DFT results

We ran DFT (PBE) on the cotunnite-type BaH2(010) surface (8.2 Å thick film) and found that its VBM depth below vacuum is 3.64 eV.